DFT results

m-HfO₂, Te-on-O substitution, on the O site with 4 Hf neighbours at a mean 2.20 Å, net spin 0 μB at charge +4 and 1 μB at charge +3 by HISS (remark: it has rearranged away from the named sites; one charge is never the lowest (negative U); an unsure charge correction; such values missed their lab check) => 0 K emission peak width (FWHM) for capture of a CBM electron by the +4 charge state 0.54 eV